A neutral vacant germanium site in CGe3Si4 in P-43m (32-atom cell) was studied in GFN1-xTB (tight binding), where its density of states within about 0.4 eV of the Fermi energy equals 0.301 states/eV per atom. Chlorine incorporated on the selenium sublattice (4-fold site) in a sheet of Se3Zr (1 in 24) was studied in DFT (PBE), where its cell parameter a equals 3.771 Å, its cell parameter along the b axis equals 5.407 Å, its height difference Δz between the highest and lowest atoms equals 6.278 Å, its avg. dopant–NN distance (4 neighbors) equals 2.863 Å and its change in the in-plane area per atom equals -1.635 %. AlGa3P2As2 in Pm was studied in DFT-LDA, where its Al2PAs–Ga2PAs mixing energy (Pmn21 endmembers as reference) equals -0.627 meV atom⁻¹. A (0001)-oriented surface of C40 NbSi2 in P6_222 (4.4 Å film) was studied in DFT (PBE) (remark: doubtful: it includes the strain energy of another functional's geometry), where its surface formation energy equals 2.2 J/m2. Within rev-vdW-DF2, a neutral vacant selenium site (site 3 of 3) in ordered W0.25Mo0.75Se0.75Te1.25 in P3m1 (36-atom cell, from the pure elements) is found to have a ΔE_f of 3.2 eV. GaNbS2Se2 in Pm was studied in PBE+D3(BJ), where its enthalpy of formation equals -0.7 eV per atom. Within DFT (PBEsol), a 2D form of ordered Ga0.5Al0.5Te (under -0.8% of biaxial strain in its plane) (remark: doubtful) is found to have an electron affinity χ of 3.7 eV. ordered Ta0.5Nb0.5C in P-6m2 was studied in DFT (PBE), where its cell parameter a equals 3.054 Å and its c equals 5.759 Å.